Within DD-PBE0 on HSE06 geometries, the vacancy–titanium complex (V_O–Ti_Hf) in monoclinic HfO2 (charge -2, spin 1, on the O site with 4 Hf at a mean 2.20 Å, about C1 symmetry, nucleus: Hf with 7 O at 2.08 to 2.27 Å, 3.39 Å from the atom with the most spin) (remark: hardly checked against measurements for such a metal; the isotropic part lacks core polarization) is found to have a Hf-177 isotropic HFCC of 5.07 MHz and a dipolar ¹⁷⁷Hf hyperfine coupling constant T (A∥ = a_iso + 2T) of -0.12 MHz.